Relaxed structures from a DFT study of W substituting for Si at the coincidence interface of Si-terminated CoSi2(111) with N-terminated WC-type TaN(0001)

They can include metastable forms and reference structures, such as a clean host or a free molecule. Learned potentials proposed many of the starting structures, and made any amorphous part.

A slab (Co35N48Si69Ta36W), relaxed in r2SCAN with the first 45 atoms held:
189
Lattice="9.3964 3.255 0 -7.5171 6.51 0 0 0 36.38" pbc="T T F"
Ta 7.834 2.741 13.385
Ta 1.243 6.477 13.397
Ta -1.62 7.061 13.447
Ta -4.402 7.584 13.423
Ta 0.34 1.654 13.502
Ta 5.021 3.206 13.506
Ta 2.19 3.766 13.502
Ta -0.641 4.386 13.514
Ta -3.502 4.877 13.504
Ta 6.88 5.431 13.491
Ta 4.037 5.917 13.502
Ta 3.084 8.672 13.487
N -1.221 1.073 14.719
N 1.466 8.096 14.665
N -2.223 3.815 14.759
N 5.325 4.849 14.752
N -0.349 6.086 14.77
N -5.903 7.038 14.83
N 4.295 7.526 14.759
N -1.121 8.677 14.821
N 3.455 2.626 14.873
N 0.604 3.313 14.901
N 2.375 5.402 14.858
N -3.159 6.54 14.853
Si 0.085 7.573 15.648
Si -4.241 7.507 15.932
Si 1.646 4.193 16.083
Si -0.588 0.895 16.301
Si -2.207 4.074 16.448
Si 5.314 4.475 16.415
Si 3.679 7.435 16.369
Co -2.213 6.383 16.715
Co -6.064 6.495 16.767
Co 6.92 2.899 16.895
Co 3.489 3.047 16.857
Co 1.75 6.306 16.904
Co -0.223 3.015 17.001
Co 5.385 6.49 17.513
Si -0.274 5.268 17.642
Si -4.089 5.486 17.621
Si 1.522 8.485 17.634
Si -2.158 1.924 17.802
Si 5.203 1.877 17.822
Si 1.625 2.029 17.787
Si 3.479 5.184 17.825
W 9.38 3.26 5.496
N 1.568 0.549 6.284
N 8.112 4.356 6.286
N 1.547 8.118 6.276
N 6.285 2.181 6.492
N 3.412 2.7 6.491
N 0.603 3.215 6.505
N -2.199 3.78 6.499
N 5.327 4.873 6.497
N 2.492 5.442 6.488
N -0.322 5.982 6.482
N -3.174 6.504 6.488
N 4.337 7.618 6.505
Ta 4.996 3.242 7.546
Ta 2.169 3.798 7.549
Ta -1.59 7.054 7.533
Ta 3.093 1.075 7.603
Ta -0.636 4.338 7.551
Ta -3.467 4.871 7.553
Ta 6.891 5.409 7.614
Ta 4.064 5.967 7.552
Ta 1.24 6.525 7.59
Ta 0.299 1.643 7.697
Ta 7.797 2.706 7.684
Ta 3.127 8.667 7.691
N 1.543 0.538 9.145
N 6.244 2.168 9.136
N 3.433 2.702 9.133
N -2.217 3.789 9.141
N 8.13 4.343 9.145
N 5.313 4.885 9.14
N 2.485 5.416 9.129
N -0.326 5.956 9.123
N -3.155 6.508 9.128
N 1.55 8.137 9.131
N 0.609 3.253 9.154
N 4.367 7.588 9.151
Ta 1.235 6.498 10.538
Ta -1.587 7.044 10.541
Ta 3.117 1.08 10.551
Ta 0.298 1.633 10.584
Ta 7.812 2.713 10.552
Ta 4.994 3.253 10.56
Ta 2.18 3.791 10.563
Ta -0.649 4.338 10.568
Ta -3.465 4.874 10.568
Ta 6.87 5.429 10.575
Ta 4.056 5.956 10.569
Ta 3.117 8.672 10.572
N 1.541 0.535 12.005
N -1.256 1.107 11.994
N 6.245 2.163 11.975
N 3.439 2.708 12.002
N 0.613 3.271 12.021
N -2.213 3.808 12.024
N 5.311 4.866 12.019
N 2.491 5.402 11.991
N -0.342 5.971 11.974
N -3.157 6.495 11.987
N 4.353 7.579 12.018
N 1.551 8.128 11.956
Si 3.427 3.014 19.249
Si 7.14 2.971 19.212
Si -6.001 6.291 19.153
Si -2.17 6.254 19.151
Si 1.556 6.271 19.192
Si -0.308 3.01 19.266
Si 5.266 6.152 19.616
Co -4.088 5.136 19.866
Co 1.532 8.439 19.931
Co 1.572 1.899 20.029
Co 5.274 1.875 20.041
Co -0.327 5.189 19.958
Co 3.37 5.137 20.099
Co 7.201 5.133 20.053
Si -0.305 0.816 20.785
Si -2.18 4.096 20.785
Si 1.501 4.064 20.821
Si -4.102 7.289 20.793
Si -0.332 7.339 20.78
Si 3.379 7.363 20.788
Si 5.294 4.012 20.855
Si 1.543 1.9 22.332
Si 5.297 1.888 22.348
Si -4.098 5.153 22.261
Si -0.338 5.167 22.301
Si 1.537 8.419 22.282
Si 3.405 5.148 22.381
Si 7.173 5.149 22.355
Co -0.342 0.811 23.068
Co -2.225 4.08 23.071
Co 1.522 4.069 23.114
Co 5.29 4.062 23.129
Co -4.1 7.3 23.082
Co -0.325 7.329 23.079
Co 3.42 7.342 23.077
Si -0.355 2.981 23.839
Si 7.183 2.98 23.847
Si -5.987 6.243 23.837
Si -2.21 6.24 23.843
Si 3.405 2.967 23.863
Si 1.544 6.246 23.858
Si 5.296 6.247 23.852
Si -0.343 0.814 25.365
Si -2.222 4.075 25.38
Si 1.539 4.077 25.411
Si 5.29 4.063 25.421
Si -4.092 7.323 25.388
Si -0.337 7.319 25.385
Si 3.424 7.322 25.391
Co -0.347 2.983 26.136
Co 7.181 2.976 26.145
Co -5.976 6.243 26.132
Co 3.407 2.974 26.175
Co -2.215 6.24 26.154
Co 1.542 6.25 26.17
Co 5.307 6.237 26.167
Si 1.523 1.893 26.922
Si 5.298 1.901 26.935
Si 7.186 5.142 26.916
Si -4.101 5.153 26.92
Si -0.334 5.15 26.928
Si 3.419 5.151 26.926
Si 1.548 8.419 26.923
Si -0.341 3.003 28.428
Si 7.162 2.972 28.434
Si -5.963 6.231 28.426
Si 3.37 2.96 28.475
Si -2.218 6.24 28.452
Si 5.338 6.208 28.473
Si 1.544 6.289 28.472
Co 1.484 1.869 29.196
Co 5.281 1.896 29.223
Co -4.09 5.139 29.205
Co 7.226 5.121 29.191
Co -0.332 5.169 29.217
Co 3.419 5.151 29.203
Co 1.546 8.468 29.198
Si -2.214 4.073 29.834
Si 1.551 4.081 29.83
Si 5.279 4.07 29.829
Si -4.099 7.315 29.84
Si -0.344 7.323 29.846
Si 3.427 7.303 29.825

A slab (Co35N48Si69Ta36W), relaxed in r2SCAN with the first 45 atoms held:
189
Lattice="9.3964 3.255 0 -7.5171 6.51 0 0 0 36.38" pbc="T T F"
Ta 7.834 2.741 13.385
Ta 1.243 6.477 13.397
Ta -1.62 7.061 13.447
Ta -4.402 7.584 13.423
Ta 0.34 1.654 13.502
Ta 5.021 3.206 13.506
Ta 2.19 3.766 13.502
Ta -0.641 4.386 13.514
Ta -3.502 4.877 13.504
Ta 6.88 5.431 13.491
Ta 4.037 5.917 13.502
Ta 3.084 8.672 13.487
N -1.221 1.073 14.719
N 1.466 8.096 14.665
N -2.223 3.815 14.759
N 5.325 4.849 14.752
N -0.349 6.086 14.77
N -5.903 7.038 14.83
N 4.295 7.526 14.759
N -1.121 8.677 14.821
N 3.455 2.626 14.873
N 0.604 3.313 14.901
N 2.375 5.402 14.858
N -3.159 6.54 14.853
Si 0.085 7.573 15.648
Si -4.241 7.507 15.932
Si 1.646 4.193 16.083
Si -0.588 0.895 16.301
Si -2.207 4.074 16.448
Si 5.314 4.475 16.415
Si 3.679 7.435 16.369
Co -2.213 6.383 16.715
Co -6.064 6.495 16.767
Co 6.92 2.899 16.895
Co 3.489 3.047 16.857
Co 1.75 6.306 16.904
Co -0.223 3.015 17.001
Co 5.385 6.49 17.513
Si -0.274 5.268 17.642
Si -4.089 5.486 17.621
Si 1.522 8.485 17.634
Si -2.158 1.924 17.802
Si 5.203 1.877 17.822
Si 1.625 2.029 17.787
Si 3.479 5.184 17.825
N 1.542 0.548 6.513
N 6.242 2.172 6.504
N 3.427 2.716 6.516
N 0.609 3.262 6.521
N -2.211 3.803 6.524
N 8.124 4.349 6.513
N 5.307 4.887 6.523
N 2.492 5.427 6.514
N -0.333 5.969 6.507
N -3.156 6.51 6.512
N 4.364 7.598 6.52
N 1.545 8.142 6.5
Ta 3.112 1.078 7.578
Ta 0.295 1.626 7.587
Ta 7.812 2.709 7.565
Ta 4.995 3.249 7.584
Ta 2.177 3.792 7.588
Ta -0.644 4.336 7.591
Ta -3.465 4.875 7.592
Ta 6.874 5.423 7.594
Ta 4.058 5.961 7.593
Ta 1.237 6.503 7.567
Ta -1.587 7.045 7.571
Ta 3.113 8.674 7.578
N 1.546 0.539 9.144
N 6.243 2.166 9.133
N 3.429 2.708 9.148
N 8.127 4.347 9.145
N 2.493 5.413 9.145
N -0.334 5.957 9.137
N -3.154 6.499 9.143
N 1.551 8.132 9.128
N 0.609 3.253 9.154
N -2.212 3.794 9.157
N 5.308 4.878 9.156
N 4.368 7.585 9.152
Ta 7.815 2.714 10.536
Ta 1.236 6.502 10.54
Ta -1.587 7.046 10.549
Ta 3.113 1.078 10.553
Ta 0.297 1.63 10.57
Ta 4.996 3.251 10.568
Ta 2.177 3.79 10.571
Ta -0.647 4.336 10.576
Ta -3.468 4.873 10.576
Ta 6.873 5.427 10.578
Ta 4.056 5.958 10.578
Ta 3.114 8.673 10.558
N 1.54 0.534 12.001
N -1.255 1.105 11.991
N 6.249 2.165 11.976
N 3.439 2.707 12.006
N 0.612 3.267 12.024
N -2.214 3.808 12.03
N 5.311 4.867 12.024
N 2.49 5.401 11.996
N -0.342 5.971 11.979
N -3.158 6.495 11.992
N 4.35 7.582 12.02
N 1.55 8.13 11.952
Si 3.431 3.012 19.249
Si 7.147 2.969 19.212
Si -5.997 6.29 19.153
Si -2.165 6.253 19.151
Si 1.564 6.272 19.193
Si -0.303 3.008 19.265
Si 5.286 6.15 19.616
Co -4.082 5.135 19.865
Co 1.537 8.44 19.935
Co 1.575 1.896 20.028
Co 5.279 1.874 20.042
Co -0.321 5.191 19.952
Co 3.383 5.139 20.091
Co 7.218 5.127 20.061
Si -0.294 0.814 20.801
Si -2.172 4.096 20.785
Si 1.509 4.065 20.805
Si -4.099 7.288 20.792
Si -0.328 7.339 20.785
Si 3.389 7.362 20.786
Si 5.304 4.012 20.856
Si 1.551 1.893 22.327
Si 5.311 1.883 22.348
Si -4.085 5.149 22.261
Si -0.327 5.175 22.289
Si 1.55 8.42 22.288
Si 3.424 5.143 22.366
Si 7.185 5.144 22.363
Co -0.33 0.809 23.101
Co -2.201 4.082 23.07
Co 1.532 4.068 23.085
Co 5.303 4.056 23.133
Co -4.094 7.302 23.082
Co -0.312 7.332 23.091
Co 3.431 7.33 23.073
Si -5.973 6.229 23.848
Si -2.204 6.245 23.839
Si 5.317 6.248 23.844
Si -0.351 2.974 23.871
Si 3.43 2.96 23.873
Si 7.192 2.98 23.879
Si 1.554 6.257 23.869
Si 1.546 4.065 25.281
Si -0.35 0.811 25.398
Si 5.321 4.039 25.415
Si -2.193 4.071 25.373
Si -4.093 7.327 25.382
Si -0.309 7.34 25.392
Si 3.429 7.309 25.375
Co -2.231 6.275 26.148
Co -0.307 2.989 26.195
Co 3.404 2.99 26.197
Co 7.194 2.978 26.204
Co -5.981 6.19 26.152
Co 1.553 6.21 26.195
Co 5.36 6.244 26.153
Si 1.546 1.737 26.884
Si -4.082 5.151 26.922
Si -0.459 5.227 26.878
Si 3.568 5.229 26.881
Si 5.307 1.908 26.974
Si 7.203 5.145 26.973
Si 1.547 8.394 26.975
W 1.556 4.063 27.823
Si 7.193 2.978 28.515
Si -5.971 6.236 28.49
Si -2.199 6.239 28.486
Si 5.315 6.229 28.489
Si -0.453 2.906 28.595
Si 3.561 2.909 28.6
Si 1.55 6.38 28.598
Co 1.555 1.88 29.211
Co -4.083 5.151 29.195
Co -0.34 5.155 29.209
Co 3.446 5.16 29.21
Co 5.334 1.877 29.299
Co 7.167 5.138 29.299
Co 1.558 8.43 29.301
Si -2.248 4.104 29.902
Si -4.098 7.263 29.904
Si 3.49 7.338 29.903
Si -0.31 0.783 29.954
Si 5.327 4.09 29.952
Si -0.356 7.319 29.955

A slab (Co35N48Si69Ta36W, net moment 0.6 μB), relaxed in r2SCAN with the first 45 atoms held:
189
Lattice="9.3964 3.255 0 -7.5171 6.51 0 0 0 36.38" pbc="T T F"
Ta 7.834 2.741 13.385
Ta 1.243 6.477 13.397
Ta -1.62 7.061 13.447
Ta -4.402 7.584 13.423
Ta 0.34 1.654 13.502
Ta 5.021 3.206 13.506
Ta 2.19 3.766 13.502
Ta -0.641 4.386 13.514
Ta -3.502 4.877 13.504
Ta 6.88 5.431 13.491
Ta 4.037 5.917 13.502
Ta 3.084 8.672 13.487
N -1.221 1.073 14.719
N 1.466 8.096 14.665
N -2.223 3.815 14.759
N 5.325 4.849 14.752
N -0.349 6.086 14.77
N -5.903 7.038 14.83
N 4.295 7.526 14.759
N -1.121 8.677 14.821
N 3.455 2.626 14.873
N 0.604 3.313 14.901
N 2.375 5.402 14.858
N -3.159 6.54 14.853
Si 0.085 7.573 15.648
Si -4.241 7.507 15.932
Si 1.646 4.193 16.083
Si -0.588 0.895 16.301
Si -2.207 4.074 16.448
Si 5.314 4.475 16.415
Si 3.679 7.435 16.369
Co -2.213 6.383 16.715
Co -6.064 6.495 16.767
Co 6.92 2.899 16.895
Co 3.489 3.047 16.857
Co 1.75 6.306 16.904
Co -0.223 3.015 17.001
Co 5.385 6.49 17.513
Si -0.274 5.268 17.642
Si -4.089 5.486 17.621
Si 1.522 8.485 17.634
Si -2.158 1.924 17.802
Si 5.203 1.877 17.822
Si 1.625 2.029 17.787
Si 3.479 5.184 17.825
W 9.379 3.26 5.452
N 1.547 0.542 6.289
N 8.128 4.342 6.29
N 1.551 8.14 6.281
N 6.282 2.181 6.497
N 3.408 2.696 6.49
N 0.603 3.218 6.51
N -2.196 3.775 6.498
N 5.332 4.871 6.497
N 2.491 5.448 6.488
N -0.319 5.987 6.482
N -3.179 6.505 6.488
N 4.339 7.616 6.51
Ta 4.991 3.241 7.544
Ta 2.17 3.803 7.548
Ta -1.595 7.053 7.534
Ta 3.088 1.074 7.602
Ta -0.635 4.343 7.55
Ta -3.464 4.868 7.552
Ta 6.895 5.406 7.613
Ta 4.067 5.965 7.552
Ta 1.241 6.531 7.589
Ta 0.298 1.641 7.701
Ta 7.799 2.707 7.688
Ta 3.126 8.669 7.694
N 1.543 0.539 9.148
N 6.244 2.168 9.136
N 3.432 2.703 9.132
N -2.217 3.79 9.14
N 8.129 4.343 9.147
N 5.313 4.885 9.139
N 2.486 5.416 9.129
N -0.327 5.956 9.122
N -3.155 6.508 9.127
N 1.55 8.137 9.133
N 0.609 3.252 9.154
N 4.366 7.588 9.151
Ta 1.235 6.497 10.537
Ta -1.587 7.044 10.541
Ta 3.117 1.08 10.551
Ta 0.298 1.633 10.585
Ta 7.812 2.713 10.553
Ta 4.994 3.253 10.56
Ta 2.18 3.791 10.562
Ta -0.649 4.338 10.567
Ta -3.465 4.874 10.568
Ta 6.87 5.43 10.574
Ta 4.056 5.956 10.569
Ta 3.117 8.672 10.573
N 1.542 0.535 12.005
N -1.257 1.107 11.994
N 6.244 2.163 11.975
N 3.439 2.708 12.001
N 0.613 3.271 12.022
N -2.213 3.808 12.024
N 5.311 4.866 12.019
N 2.491 5.402 11.99
N -0.342 5.971 11.974
N -3.158 6.495 11.987
N 4.353 7.579 12.019
N 1.551 8.128 11.957
Si 3.427 3.011 19.248
Si 7.141 2.968 19.211
Si -6 6.289 19.153
Si -2.17 6.251 19.15
Si 1.556 6.268 19.192
Si -0.308 3.006 19.266
Si 5.267 6.148 19.615
Co -4.087 5.132 19.864
Co 1.532 8.436 19.93
Co 1.572 1.896 20.029
Co 5.274 1.871 20.041
Co -0.327 5.186 19.957
Co 3.37 5.134 20.099
Co 7.202 5.129 20.053
Si -0.304 0.813 20.784
Si -2.18 4.092 20.784
Si 1.501 4.06 20.82
Si -4.102 7.285 20.792
Si -0.332 7.336 20.78
Si 3.38 7.36 20.787
Si 5.294 4.008 20.854
Si 1.544 1.894 22.332
Si 5.298 1.882 22.347
Si -4.097 5.147 22.26
Si -0.338 5.161 22.3
Si 1.538 8.413 22.282
Si 3.406 5.142 22.381
Si 7.173 5.143 22.355
Co -0.341 0.805 23.067
Co -2.225 4.074 23.069
Co 1.523 4.063 23.113
Co 5.29 4.056 23.128
Co -4.1 7.294 23.081
Co -0.324 7.322 23.078
Co 3.421 7.335 23.076
Si -0.354 2.975 23.838
Si 7.183 2.974 23.846
Si -5.986 6.237 23.835
Si -2.209 6.234 23.843
Si 3.406 2.96 23.862
Si 1.545 6.239 23.857
Si 5.296 6.24 23.851
Si -0.342 0.805 25.364
Si -2.221 4.067 25.379
Si 1.54 4.068 25.41
Si 5.291 4.055 25.42
Si -4.091 7.314 25.387
Si -0.337 7.311 25.384
Si 3.425 7.314 25.389
Co -0.346 2.974 26.134
Co 7.182 2.967 26.143
Co -5.976 6.234 26.131
Co 3.408 2.965 26.174
Co -2.214 6.231 26.153
Co 1.543 6.241 26.168
Co 5.308 6.228 26.166
Si 1.523 1.884 26.922
Si 5.299 1.892 26.934
Si -4.1 5.144 26.919
Si -0.333 5.141 26.928
Si 3.42 5.142 26.924
Si 7.187 5.134 26.916
Si 1.548 8.41 26.922
Si -0.34 2.993 28.426
Si 7.164 2.963 28.432
Si -5.963 6.223 28.424
Si 3.372 2.95 28.474
Si -2.218 6.23 28.452
Si 5.339 6.199 28.472
Si 1.545 6.279 28.47
Co 1.485 1.86 29.196
Co 5.284 1.887 29.222
Co -4.091 5.13 29.205
Co 3.42 5.141 29.2
Co 7.226 5.112 29.191
Co -0.331 5.157 29.216
Co 1.546 8.456 29.197
Si -2.215 4.065 29.834
Si 1.553 4.072 29.828
Si 5.279 4.061 29.828
Si -4.096 7.307 29.84
Si -0.343 7.312 29.845
Si 3.428 7.292 29.824
